First-principles data

[r2SCAN] ZnIrZr6 in R-3: density of states at the Fermi energy = 1.06 per eV per atom